Relaxed structures from a DFT study of Y on Al's site in Ga3AlAs4 (P-43m)

They can include metastable forms and reference structures, such as a clean host or a free molecule. Learned potentials proposed many of the starting structures, and made any amorphous part.

A periodic cell (Al5As24Ga18Y, charge +1, net moment 1 μB), relaxed in HSE06 with forces of up to 0.18 eV/Å left:
48
Lattice="-5.6712 -5.6712 5.6712 -5.6712 5.6712 5.6712 -5.6712 0 -11.3425" pbc="T T T"
As -7.112 1.376 -7.103
Ga -8.424 -2.803 -5.7
Al -5.669 -0.004 -5.711
Ga -8.514 2.815 -5.689
Y -11.352 -5.318 -5.637
As -9.931 1.41 -4.266
As -7.05 -1.392 -4.242
As -9.632 -4.036 -3.957
Ga -2.924 -0.065 -2.943
Ga -8.516 0.001 -2.859
Ga -11.375 -2.792 -2.758
Ga -14.163 -0.06 -2.835
Ga -11.347 2.799 -2.829
Ga -5.677 2.821 -2.848
As -7.045 -4.239 -1.361
As -9.919 -1.374 -1.387
As -4.252 -1.437 -1.417
As -12.747 1.369 -1.413
As -7.095 1.41 -1.435
As -9.93 4.218 -1.409
Ga -8.506 -2.824 -0.003
Al -11.345 0.002 0.046
Al -5.669 0.006 -0.047
Ga -8.506 2.805 -0.002
As -9.971 -4.242 1.355
As -12.763 -1.442 1.412
As -7.095 -1.376 1.384
As -9.918 1.409 1.43
As -4.265 1.377 1.408
As -7.087 4.218 1.407
Ga -5.642 -2.799 2.755
Ga -2.862 -0.062 2.833
Ga -11.334 2.822 2.841
Ga -5.666 2.808 2.829
Ga -14.086 -0.073 2.938
Ga -8.496 0 2.853
As -7.349 -4.064 3.971
As -9.967 -1.389 4.238
As -4.246 4.21 4.235
As -4.277 -1.442 4.278
As -7.082 1.411 4.26
Ga -8.585 -2.806 5.676
Al -11.351 -0.009 5.706
Al -5.675 -0.004 5.672
Ga -8.512 2.805 5.677
As -7.074 -1.444 7.06
As -9.91 1.373 7.097
As -7.12 4.183 7.121

A periodic cell (Al5As24Ga18Y), relaxed in DD-RSH-CAM with forces of up to 0.15 eV/Å left:
48
Lattice="-5.6712 -5.6712 5.6712 -5.6712 5.6712 5.6712 -5.6712 0 -11.3425" pbc="T T T"
As -7.057 1.38 -7.116
Y -11.351 -5.628 -5.657
Ga -8.446 -2.773 -5.664
Al -5.645 0.006 -5.698
Ga -8.461 2.776 -5.68
As -7.038 -1.369 -4.251
As -9.928 1.41 -4.258
As -9.756 -4.081 -4.085
Ga -14.14 -0.019 -2.86
Ga -2.886 0.002 -2.896
Ga -11.334 -2.77 -2.781
Ga -5.665 -2.829 -2.833
Ga -8.508 0.003 -2.842
Ga -11.343 2.772 -2.78
As -7.063 -4.234 -1.378
As -9.927 -1.36 -1.373
As -4.246 -1.42 -1.422
As -12.766 1.378 -1.367
As -7.087 1.424 -1.434
As -9.919 4.243 -1.417
Al -5.669 0.009 -0.053
Ga -8.506 -2.813 -0.002
Ga -8.509 2.824 -0.004
Al -11.347 0.007 0.052
As -9.95 -4.232 1.376
As -12.769 -1.422 1.419
As -7.088 -1.358 1.369
As -9.927 1.424 1.43
As -4.248 1.38 1.366
As -7.098 4.241 1.413
Ga -11.35 -2.829 2.828
Ga -5.679 -2.77 2.775
Ga -8.508 0.003 2.839
Ga -5.671 2.777 2.779
Ga -14.127 0.003 2.891
Ga -2.879 -0.021 2.859
As -7.249 -4.087 4.08
As -4.134 4.096 4.126
As -9.976 -1.371 4.25
As -4.279 -1.417 4.279
As -7.086 1.409 4.254
Ga -8.564 -2.777 5.656
Al -11.37 0.003 5.697
Al -5.673 0.006 5.671
Ga -8.559 2.771 5.672
As -7.068 -1.417 7.062
As -9.959 1.379 7.113
As -7.224 4.08 7.225

A periodic cell (Al5As24Ga18Y, charge +2), relaxed in DD-RSH-CAM with forces of up to 0.21 eV/Å left:
48
Lattice="-5.6712 -5.6712 5.6712 -5.6712 5.6712 5.6712 -5.6712 0 -11.3425" pbc="T T T"
As -9.952 -1.461 -7.052
As -7.151 1.372 -7.085
Ga -8.416 -2.843 -5.718
Al -5.696 -0.02 -5.718
Ga -8.557 2.85 -5.698
Y -11.361 -5.053 -5.642
As -9.942 1.416 -4.279
As -4.328 1.426 -4.344
As -12.712 4.283 -4.296
As -7.065 -1.412 -4.23
As -9.558 -4.033 -3.878
Ga -2.958 -0.119 -2.987
Ga -8.53 0.006 -2.875
Ga -11.355 2.828 -2.868
Ga -5.681 2.805 -2.852
Ga -14.169 -0.093 -2.824
Ga -11.394 -2.823 -2.746
As -9.915 -1.383 -1.401
As -4.256 -1.443 -1.403
As -12.728 1.356 -1.445
As -7.095 1.391 -1.425
As -9.947 4.204 -1.396
Ga -8.506 -2.829 -0.003
Al -11.344 -0.006 0.039
Al -5.666 -0.003 -0.034
Ga -8.505 2.79 -0.002
As -12.76 -1.449 1.402
As -7.1 -1.392 1.407
As -9.919 1.396 1.424
As -4.282 1.365 1.445
As -7.071 4.203 1.398
Ga -5.605 -2.83 2.747
Ga -2.849 -0.094 2.821
Ga -11.332 2.808 2.845
Ga -8.483 0.007 2.87
Ga -5.654 2.838 2.872
Ga -14.057 -0.126 2.976
As -7.437 -4.044 3.874
As -9.959 -1.404 4.225
As -12.692 1.431 4.333
As -7.068 1.415 4.273
As -4.317 4.312 4.306
Ga -8.599 -2.837 5.693
Al -11.33 -0.024 5.712
Al -5.675 -0.012 5.674
Ga -8.467 2.839 5.686
As -7.065 -1.473 7.049
As -9.868 1.363 7.075

A periodic cell (Al5As24Ga18Y, charge -2, net moment 2 μB), relaxed in DD-RSH-CAM with forces of up to 0.11 eV/Å left:
48
Lattice="-5.6712 -5.6712 5.6712 -5.6712 5.6712 5.6712 -5.6712 0 -11.3425" pbc="T T T"
As -7.06 1.379 -7.126
Ga -8.457 -2.791 -5.667
Al -5.651 0.01 -5.706
Ga -8.472 2.792 -5.701
Y -11.372 -5.63 -5.626
As -7.045 -1.361 -4.264
As -9.932 1.422 -4.268
As -9.748 -4.116 -4.091
Ga -14.124 -0.027 -2.867
Ga -8.512 0.011 -2.851
Ga -2.897 -0.004 -2.911
Ga -11.323 -2.787 -2.8
Ga -5.676 -2.817 -2.836
Ga -11.35 2.775 -2.788
As -7.047 -4.229 -1.364
As -9.927 -1.357 -1.377
As -4.248 -1.419 -1.421
As -12.759 1.363 -1.364
As -7.093 1.433 -1.437
As -9.924 4.248 -1.422
Al -5.679 0.008 -0.058
Ga -8.505 -2.808 -0.003
Ga -8.51 2.836 -0.005
Al -11.339 0.001 0.061
As -9.961 -4.229 1.363
As -12.768 -1.428 1.418
As -7.086 -1.357 1.375
As -9.925 1.434 1.434
As -4.251 1.374 1.362
As -7.093 4.24 1.415
Ga -11.339 -2.823 2.83
Ga -5.679 -2.787 2.788
Ga -8.503 0.012 2.843
Ga -5.656 2.789 2.793
Ga -14.108 -0.002 2.903
Ga -2.895 -0.021 2.867
As -7.24 -4.127 4.081
As -9.969 -1.366 4.256
As -4.293 -1.422 4.294
As -7.077 1.418 4.259
Ga -8.545 -2.796 5.645
Al -11.364 -0.001 5.704
Al -5.673 0.006 5.672
Ga -8.559 2.771 5.679
As -7.052 -1.427 7.047
As -9.956 1.366 7.121
As -7.234 4.099 7.229
As -9.827 -1.515 9.816

A periodic cell (Al5As24Ga18Y, charge -4), relaxed in DD-RSH-CAM:
48
Lattice="-5.6712 -5.6712 5.6712 -5.6712 5.6712 5.6712 -5.6712 0 -11.3425" pbc="T T T"
Y -5.71 0.052 -11.265
As -7.074 1.38 -7.139
Ga -8.468 -2.812 -5.672
Al -5.67 0.017 -5.714
Ga -8.479 2.811 -5.713
As -7.06 -1.351 -4.271
As -9.943 1.434 -4.282
As -9.713 -4.147 -4.069
Ga -14.084 -0.039 -2.886
Ga -8.522 0.026 -2.862
Ga -2.918 -0.015 -2.936
Ga -11.31 -2.809 -2.81
Ga -5.692 -2.804 -2.843
Ga -11.354 2.789 -2.8
As -9.923 -1.354 -1.384
As -4.26 -1.417 -1.421
As -12.748 1.357 -1.365
As -7.098 1.438 -1.438
As -9.934 4.255 -1.417
As -7.022 -4.22 -1.34
Al -5.693 0.007 -0.057
Ga -8.507 -2.804 -0.004
Ga -8.512 2.846 -0.008
Al -11.327 -0.001 0.065
As -9.979 -4.226 1.347
As -12.759 -1.431 1.418
As -7.097 -1.353 1.384
As -9.926 1.447 1.437
As -4.26 1.375 1.363
As -7.086 4.243 1.408
As -1.593 -1.558 1.566
Ga -11.327 -2.82 2.836
Ga -5.682 -2.803 2.788
Ga -8.501 0.027 2.848
Ga -5.65 2.805 2.806
Ga -14.071 -0.016 2.937
Ga -2.927 -0.025 2.881
As -7.242 -4.167 4.063
As -9.957 -1.362 4.262
As -4.313 -1.439 4.308
As -7.066 1.423 4.265
Ga -8.527 -2.822 5.633
Al -11.344 0.001 5.713
Al -5.673 0 5.671
Ga -8.568 2.766 5.675
As -7.029 -1.454 7.029
As -9.941 1.355 7.136
As -9.825 -1.466 9.814

A periodic cell (Al5As24Ga18Y, charge -3, net moment 1 μB), relaxed in DD-RSH-CAM:
48
Lattice="-5.6712 -5.6712 5.6712 -5.6712 5.6712 5.6712 -5.6712 0 -11.3425" pbc="T T T"
As -7.06 1.372 -7.148
Ga -8.454 -2.798 -5.676
Al -5.658 0.012 -5.724
Ga -8.455 2.795 -5.714
As -7.045 -1.36 -4.272
As -9.932 1.428 -4.288
As -9.73 -4.147 -4.103
Ga -5.679 -2.829 -2.852
Ga -14.107 -0.04 -2.87
Ga -8.516 0.023 -2.868
Ga -2.893 -0.01 -2.921
Ga -11.308 -2.803 -2.819
Ga -11.336 2.787 -2.8
As -15.491 -1.496 -1.517
As -7.025 -4.228 -1.354
As -9.916 -1.368 -1.39
As -4.252 -1.425 -1.432
As -12.744 1.365 -1.377
As -7.089 1.424 -1.441
As -9.915 4.246 -1.423
Al -5.67 0.006 -0.057
Ga -8.503 -2.824 -0.011
Al -11.334 -0.006 0.044
Ga -8.504 2.821 -0.012
As -9.969 -4.237 1.349
As -12.751 -1.44 1.413
As -7.095 -1.353 1.364
As -9.924 1.429 1.422
As -4.244 1.381 1.354
As -7.086 4.236 1.403
Ga -11.326 -2.841 2.829
Ga -5.671 -2.775 2.769
Ga -8.491 0.024 2.84
Ga -5.645 2.808 2.794
Ga -14.084 -0.005 2.907
Ga -2.901 -0.035 2.855
As -7.241 -4.122 4.056
As -9.965 -1.357 4.241
As -4.294 -1.422 4.292
As -7.064 1.423 4.253
Ga -8.539 -2.783 5.63
Y -5.724 -5.619 5.711
Al -11.343 -0.002 5.708
Al -5.673 -0.001 5.662
Ga -8.559 2.772 5.669
As -7.042 -1.428 7.04
As -9.94 1.359 7.123
As -7.237 4.101 7.222

A periodic cell (Al5As24Ga18Y, charge -1, net moment 1 μB), relaxed in DD-RSH-CAM with forces of up to 0.17 eV/Å left:
48
Lattice="-5.6712 -5.6712 5.6712 -5.6712 5.6712 5.6712 -5.6712 0 -11.3425" pbc="T T T"
As -7.049 1.372 -7.133
Ga -8.441 -2.771 -5.674
Al -5.644 0.005 -5.714
Ga -8.448 2.771 -5.695
As -7.032 -1.367 -4.259
As -9.922 1.409 -4.269
As -9.744 -4.094 -4.099
Ga -14.131 -0.029 -2.862
Ga -8.506 0.009 -2.852
Ga -2.878 0.001 -2.9
Ga -11.327 -2.775 -2.798
Ga -11.336 2.779 -2.793
Ga -5.67 2.83 -2.847
As -7.051 -4.234 -1.373
As -9.92 -1.367 -1.383
As -4.244 -1.429 -1.433
As -12.755 1.377 -1.377
As -7.082 1.422 -1.437
As -9.908 4.238 -1.423
Al -5.66 0.003 -0.058
Ga -8.505 -2.824 -0.009
Al -11.345 0 0.039
Ga -8.503 2.811 -0.008
As -9.953 -4.236 1.364
As -12.76 -1.435 1.412
As -7.089 -1.359 1.359
As -9.928 1.422 1.42
As -4.242 1.38 1.354
As -7.093 4.236 1.405
Ga -5.675 -2.764 2.768
Ga -8.5 0.009 2.831
Ga -2.875 -0.03 2.842
Ga -11.339 2.831 2.829
Ga -5.661 2.784 2.775
Ga -14.116 0.003 2.883
As -7.249 -4.086 4.071
As -4.125 4.103 4.125
As -9.975 -1.364 4.237
As -7.08 1.409 4.244
As -4.275 -1.409 4.272
Ga -8.561 -2.764 5.644
Y -5.678 -5.624 5.669
Al -11.357 0.002 5.7
Al -5.669 0.004 5.66
Ga -8.556 2.77 5.668
As -7.061 -1.409 7.052
As -9.951 1.371 7.113
As -7.218 4.087 7.21

A periodic cell (Al5As24Ga18Y, charge +1, net moment 1 μB), relaxed in DD-RSH-CAM with forces of up to 0.18 eV/Å left:
48
Lattice="-5.6712 -5.6712 5.6712 -5.6712 5.6712 5.6712 -5.6712 0 -11.3425" pbc="T T T"
As -7.112 1.373 -7.103
Ga -8.423 -2.803 -5.701
Al -5.67 -0.003 -5.713
Ga -8.515 2.815 -5.691
Y -11.353 -5.304 -5.636
As -9.934 1.408 -4.27
As -4.302 1.428 -4.321
As -7.045 -1.389 -4.245
As -9.627 -4.034 -3.952
Ga -2.927 -0.069 -2.947
Ga -8.517 0 -2.861
Ga -11.375 -2.791 -2.756
Ga -14.162 -0.065 -2.833
Ga -11.347 2.799 -2.83
Ga -5.677 2.821 -2.849
As -7.042 -4.241 -1.357
As -9.922 -1.369 -1.383
As -4.254 -1.435 -1.412
As -12.746 1.365 -1.412
As -7.093 1.407 -1.434
As -9.934 4.219 -1.406
Ga -8.506 -2.823 -0.003
Al -11.346 0.003 0.048
Al -5.668 0.007 -0.047
Ga -8.506 2.804 -0.003
As -12.761 -1.441 1.407
As -7.092 -1.372 1.381
As -9.92 1.407 1.429
As -4.266 1.373 1.407
As -7.083 4.218 1.405
Ga -5.64 -2.797 2.753
Ga -2.863 -0.066 2.833
Ga -11.335 2.821 2.842
Ga -5.665 2.808 2.83
Ga -14.083 -0.077 2.941
Ga -8.496 -0.001 2.854
As -7.355 -4.062 3.964
As -9.971 -1.386 4.24
As -4.255 4.217 4.243
As -4.281 -1.442 4.282
As -7.079 1.409 4.263
Ga -8.587 -2.806 5.676
Al -11.35 -0.009 5.707
Al -5.675 -0.004 5.672
Ga -8.512 2.804 5.678
As -7.07 -1.445 7.056
As -9.909 1.369 7.096
As -7.112 4.188 7.114
